{"compound": "NdSb (100) [Fm-3m] covered by TbAs (100) [Fm-3m]", "method": "r2SCAN+rVV10", "work of separation [J/m²]": 0.708, "shortest distance across [Å]": 3.11, "contact potential [eV]": 0.00862}
{"compound": "Ga-terminated Ti2GaC (0001) (211 MAX type) covered by CuZn (110)", "method": "r2SCAN+rVV10", "work of separation [J/m²]": 2.65, "work of adhesion (at most twice the metal's surface energy) [J/m²]": 2.65, "contact angle [degrees]": 50.3, "spacing [Å]": 2.07}
{"compound": "Pnma TaVO5(100) on Fm-3m CaF2(111)", "method": "r2SCAN+rVV10", "work of separation [J/m²]": 0.219, "shortest distance across [Å]": 2.09, "interface dipole [eV]": 0.846}
{"compound": "TaRu (101) [P4/mmm] covered by Al (100) [Fm-3m], lattice match 3", "method": "r2SCAN+rVV10", "work of separation [J/m²]": 3.59, "shortest distance across [Å]": 2.44, "contact potential [eV]": -0.239}
{"compound": "Y2Si2O7 (010) [C2/m] covered by RuAl (100) [Pm-3m]", "method": "r2SCAN+rVV10", "remark": "this method failed a lab check: work of separation", "work of separation [J/m²]": 1.72}
{"compound": "CdZnTe2 (100) [P-4m2] [zincblende (110)] covered by ZnF2 (100) [P42/mnm], lattice match 3", "method": "r2SCAN+rVV10", "work of separation [J/m²]": 0.400, "shortest distance across [Å]": 1.92, "interface dipole [eV]": 0.698}
{"compound": "GaAs (110) [F-43m] covered by RuIn3 (101) [P42/mnm]", "method": "r2SCAN+rVV10", "work of separation [J/m²]": 1.39, "shortest distance across [Å]": 2.52, "interface dipole [eV]": -0.505}
{"compound": "InSb (110) [F-43m] covered by CsHgF3 (110) [Pm-3m]", "method": "r2SCAN+rVV10", "work of separation [J/m²]": 1.08, "shortest distance across [Å]": 2.06, "interface dipole [eV]": 1.16}
{"compound": "K2MgH4 (001) [I4/mmm] covered by Ru (10-10) [P63/mmc]", "method": "r2SCAN+rVV10", "remark": "this method failed a lab check: work of separation", "work of separation [J/m²]": 1.04}
{"compound": "SnS (100) [Pnma] covered by Sb2S3 (100) [Pnma]", "method": "r2SCAN+rVV10", "work of separation [J/m²]": 0.276, "shortest distance across [Å]": 3.36, "interface dipole [eV]": 0.0621}
{"compound": "CdGeAs2 (110) [I-42d] covered by RbErO2 (10-11) [R-3m]", "method": "r2SCAN+rVV10", "work of separation [J/m²]": 0.748, "shortest distance across [Å]": 1.94, "interface dipole [eV]": -4.13}
{"compound": "PbBi2S4 (001) [Pnma] covered by Ni3Se2 (01-12) [R32]", "method": "r2SCAN+rVV10", "remark": "this method failed a lab check: work of separation", "work of separation [J/m²]": 0.710}
{"compound": "SrTiO3 (100) [Pm-3m] covered by Ta (110) [Im-3m]", "method": "r2SCAN+rVV10", "remark": "this method failed a lab check: work of separation", "work of separation [J/m²]": 3.03}
{"compound": "LiF (100) [Fm-3m] covered by Bi2O2Se (112) [I4/mmm]", "method": "r2SCAN+rVV10", "work of separation [J/m²]": 0.299, "shortest distance across [Å]": 2.61, "interface dipole [eV]": 0.286}
{"compound": "Ti2N (111) (anti-rutile type) covered by Y (0001)", "method": "r2SCAN+rVV10", "work of separation [J/m²]": 2.35, "work of adhesion (at most twice the metal's surface energy) [J/m²]": 2.35, "contact angle [degrees]": 18.6, "spacing [Å]": 2.32}
{"compound": "InGaP2 (001) [P-4m2] [zincblende (100)] covered by Cu (100) [Fm-3m]", "method": "r2SCAN+rVV10", "remark": "this method failed a lab check: work of separation", "work of separation [J/m²]": 1.80}
{"compound": "CuAlSe2 (110) [I-42d] covered by LiO (11-20) [P63/mmc], lattice match 2", "method": "r2SCAN+rVV10", "work of separation [J/m²]": 1.12, "shortest distance across [Å]": 1.70, "interface dipole [eV]": -0.530}
{"compound": "P42/mnm MgF2(110) on P-3m1 HfSe2(0001)", "method": "r2SCAN+rVV10", "work of separation [J/m²]": 0.237, "shortest distance across [Å]": 3.00, "interface dipole [eV]": -0.0624}
{"compound": "BaMoO4 (101) [I41/a] covered by HfO2 (010) [Pbca]", "method": "r2SCAN+rVV10", "work of separation [J/m²]": 1.03, "shortest distance across [Å]": 2.14, "interface dipole [eV]": 3.11}
{"compound": "SiC (110) [F-43m] covered by CuInS2 (110) [I-42d]", "method": "r2SCAN+rVV10", "work of separation [J/m²]": 1.72, "shortest distance across [Å]": 1.80, "interface dipole [eV]": 0.0478}
{"compound": "ZrN (001) (rock salt type) covered by AgMg (110)", "method": "r2SCAN+rVV10", "work of separation [J/m²]": 1.59, "work of adhesion (at most twice the metal's surface energy) [J/m²]": 1.59, "contact angle [degrees]": 62.9, "spacing [Å]": 2.69}
{"compound": "CdZnTe2 (100) [P-4m2] [zincblende (110)] covered by TiGa3 (001) [I4/mmm]", "method": "r2SCAN+rVV10", "remark": "this method failed a lab check: work of separation", "work of separation [J/m²]": 1.11}
{"compound": "Ge (100) [Fd-3m] covered by GaSb (100) [F-43m]", "method": "r2SCAN+rVV10", "work of separation [J/m²]": 1.30, "shortest distance across [Å]": 2.43, "interface dipole [eV]": -0.235}
{"compound": "Bi2Ti4O11 (20-1) [C2/c] covered by HfSe2 (0001) [P-3m1]", "method": "r2SCAN+rVV10", "work of separation [J/m²]": 0.267, "shortest distance across [Å]": 3.09, "interface dipole [eV]": -0.175}
{"compound": "CaZnF4 (112) [I41/a] covered by Ag3AsS4 (010) [Pmn21]", "method": "r2SCAN+rVV10", "work of separation [J/m²]": 0.547, "shortest distance across [Å]": 2.41, "interface dipole [eV]": -0.228}
{"compound": "InTaO4 (010) [P2/c] covered by Tm2O2S (01-11) [P-3m1]", "method": "r2SCAN+rVV10", "work of separation [J/m²]": 1.24, "shortest distance across [Å]": 2.17, "interface dipole [eV]": 0.228}
{"compound": "TeO3 (0001) [R-3c] covered by MoTe2 (0001) [P63/mmc]", "method": "r2SCAN+rVV10", "work of separation [J/m²]": 0.830, "shortest distance across [Å]": 1.87, "interface dipole [eV]": -2.23}
{"compound": "Ti5Se4 (110) [I4/m] covered by In (110) [I4/mmm]", "method": "r2SCAN+rVV10", "work of separation [J/m²]": 0.960, "shortest distance across [Å]": 3.02, "contact potential [eV]": 0.559}
{"compound": "La (0001) [P63/mmc] covered by Ta2C (01-11) [P-3m1]", "method": "r2SCAN+rVV10", "work of separation [J/m²]": 2.57, "shortest distance across [Å]": 2.68, "contact potential [eV]": 1.22}
{"compound": "Sr3SiO5 (110) [P4/ncc] covered by NbAu2 (10-10) [P6/mmm], lattice match 2", "method": "r2SCAN+rVV10", "remark": "this method failed a lab check: work of separation", "work of separation [J/m²]": 1.81}
{"compound": "Fd-3m TiW(100) [bcc (100)] on Fm-3m SrO(100)", "method": "r2SCAN+rVV10", "remark": "this method failed a lab check: work of separation", "work of separation [J/m²]": 1.26}
{"compound": "TiO2 (101) [I41/amd] covered by Na2Te (110) [Fm-3m]", "method": "r2SCAN+rVV10", "work of separation [J/m²]": 0.698, "shortest distance across [Å]": 2.22, "interface dipole [eV]": -0.719}